* reaction RhCp(CO)2* + O* → Rh(CO)2* + cyclo[CH(O)CHCHCHCH]* on Rh(211): harmonic transition-state theory on RPBE//rev-vdW-DF2 (remark: a bond is so stretched that an adsorbate may be little more than its pieces; the barrier may be far too high, as the path may not begin at the reactant's lowest pose) log10 of the forward rate constant in s⁻¹ (200 °C, per site at unit coverages) -7.9, log10 of the forward rate constant in s⁻¹ (300 °C, per site at unit coverages) -4.2, log10 of the forward rate constant in s⁻¹ (400 °C, per site at unit coverages) -1.6
* reaction Ir(CH2CHCHCH2)(Cp)* + O* → Ir(CH2CHCCH2)(Cp)* + OH* on Ir(211): harmonic transition-state theory on optB88-vdW//rev-vdW-DF2 (remark: the same calculation in rev-vdW-DF2 missed its lab check on barriers; the barrier may be far too high, as the path may not begin at the reactant's lowest pose) log10 of the forward rate constant in s⁻¹ (200 °C, per site at unit coverages) -4.8, log10 of the forward rate constant in s⁻¹ (300 °C, per site at unit coverages) -1.8, log10 of the forward rate constant in s⁻¹ (400 °C, per site at unit coverages) 0.4, log10 of the backward rate constant in s⁻¹ (300 °C, per site at unit coverages) -10.0
* CH₃OH(a) → CH₃O(a) + H(a) on the Ru(0001) surface with a preadsorbed chlorine density of 5.9 atoms/nm², slab area 1.02 × 10⁻¹⁴ cm² per cell: harmonic transition-state theory on rev-vdW-DF2 (remark: this method missed its lab check on clean surfaces' barriers) log10 of the forward rate constant in s⁻¹ (200 °C) 5.2, log10 of the forward rate constant in s⁻¹ (300 °C) 6.6, log10 of the forward rate constant in s⁻¹ (400 °C) 7.6, log10 of the backward rate constant in s⁻¹ (300 °C, per site at unit coverages) 6.4
* the reaction CH3OH* → CH3O* + H* on Mo(110) precovered with 2.3 acac per nm², 1.75 nm² cell, acac: acetylacetonate: harmonic transition-state theory on r2SCAN+rVV10//rev-vdW-DF2 (remark: the same calculation in rev-vdW-DF2 missed its lab check on clean surfaces' barriers; the layer has a lower arrangement that the search missed; the barrier may be too high, as the path starts above the reactants' lowest state) log10 of the forward rate constant in s⁻¹ (200 °C) 8.6, log10 of the forward rate constant in s⁻¹ (300 °C) 9.4, log10 of the forward rate constant in s⁻¹ (400 °C) 10.0, log10 of the backward rate constant in s⁻¹ (300 °C, per site at unit coverages) -4.8